| compound | symmetry | method | result |
|---|---|---|---|
| CoCu | P-6m2 | DFT-PBE | density of states within about 0.2 eV of the Fermi level 0.980 states/eV per atom; mean Fermi velocity 3.198 10⁵ m/s; spin polarisation near the Fermi level -65.00 %; largest spin moment on one atom 1.603 μB |
| NbP2 | C2/m | DFT-PBEsol | volume 15.6 Å³ per atom |